| compound | space group | system | theory | remark | energy difference ΔE with respect to the P3m1 arrangement having 33% dissimilar-atom pairs [meV atom⁻¹] |
|---|---|---|---|---|---|
| ZnCd₂Te₃ | P6₃mc | - | MACE-MPA-0 (machine-learned potential) | - | -0.409 |
| Cd2SSe | P3m1 | P3m1 order with 50% unlike pairs | MACE-MPA-0 (machine-learned potential) | - | -0.497 |
| ZnMgO₂ | P3m1 | P3m1-type order, 17% pairs of dissimilar atoms | SevenNet-l3i5+D3(BJ) (machine-learned potential) | - | 2.689 |
| CuPt-ordered Ga₂PAs | - | - | DFT (PBEsol) | doubtful: it includes the strain energy of another functional's geometry | -0.084 |